r2SCAN meta-GGA run on tetragonal Sr2Pt4AlGe3 (P-4m2, No. 115) finished: resistivity times mean free path along worst axis = 43.7 ×10⁻¹⁶ Ω m²